Calculated properties

At the vdW-DF2 level, Nb10AgAu (C2/m) shows a D(E) averaged from about 0.4 eV below to about 0.4 eV above EF of 0.966 states/eV per atom.
According to DFT-HSE06, Pt incorporated on the Ni sublattice (Pt_{Ni}) in Sc3NiAu2 (#123) (1 out of 4) has a substitution energy E_sub of -1.94 eV.